- H-saturated Si(111) (one H bonded to each top Si atom) after 1.7 H per nm² has been adsorbed, removal of one surface atom as SiH4(g), 1.15 nm² cell: r²SCAN+rVV10 (remark: not checked against measurements; a rebuilt layer, which a real surface needn't reach; an upper bound) lowest removal energy found among the sites, with any ligands supplied by the surface 3.70 eV
- O/Al(100) with 6.3 O atoms nm⁻² adsorbed on the originally clean surface, removal of one surface atom as AlO(g), 1.27 nm² cell: rev-vdW-DF2//r²SCAN+rVV10 (remark: not checked against measurements; a rebuilt layer, which a real surface needn't reach; an upper bound) lowest removal energy found among the sites, with any ligands supplied by the surface 6.19 eV
- initially clean m-HfO2(-111) with an adsorbed HF density of 5.3 × 10¹⁴ cm⁻², removal of one surface atom as HfF4(g), 1.31 nm² cell: RPBE//r²SCAN+rVV10 (remark: not checked against measurements; a rebuilt layer, which a real surface needn't reach; an upper bound) lowest removal energy found among the sites, with any ligands supplied by the surface 3.92 eV
- initially bare Si0.5Ge0.5(100), with buckled dimers (p(2×2)), after adsorbing 16.3 F per nm², removal of one surface atom as GeF(g), 1.23 nm² cell: rev-vdW-DF2//r²SCAN+rVV10 (remark: not checked against measurements; a rebuilt layer, which a real surface needn't reach; an upper bound; one random arrangement of the alloy) lowest removal energy found among the sites, with any ligands supplied by the surface 2.99 eV